DFT results

CoAl3O6 in R3 by r2SCAN+U -> 1D u_rms(Co) at 298 K 0.044 Å, 1D u_rms(Al) at 298 K 0.053 Å, 1D u_rms(O) at 298 K 0.057 Å
tetragonal ThNI in P4/nmm by r2SCAN+rVV10 -> 1D u_rms(Th) at 298 K 0.075 Å, 1D u_rms(N) at 298 K 0.084 Å, 1D u_rms(I) at 298 K 0.111 Å
cubic quadruple perovskite CdMn₇O₁₂ by r2SCAN+U -> 1D u_rms(Cd) at 298 K 0.114 Å, 1D u_rms(Mn) at 298 K 0.075 Å, 1D u_rms(O) at 298 K 0.096 Å
cubic Ru₃Sn₇ in Im-3m by DFT-r2SCAN -> 1D u_rms(Ru) at 298 K 0.068 Å, 1D u_rms(Sn) at 298 K 0.084 Å